DFT (r2SCAN) run on Rb₂AgAuC₄ (P4̄m2, tetragonal), superlattice, 2/2 stacking finished: formation enthalpy = 0.18 eV/atom
HSE12 run on Ba₂SrMgSe₄ (P2/m, monoclinic) finished: calculated E_gap = 3.00 eV
rev-vdW-DF2 run on PdPtTe₂ (P6̄m2, hexagonal), superlattice, 2/2 stacking (remark: doubtful: it includes the strain energy of another functional's geometry) finished: formation enthalpy = -0.16 eV/atom
DFT-PBEsol run on CsSnClBr₂ (Amm2, orthorhombic) finished: formation enthalpy = -1.40 eV/atom